[DFT (PBE)] InAlP2 [R3m], -1% biaxial strain in the (0001) plane (remark: doubtful): mean electron mass = 0.38 m_e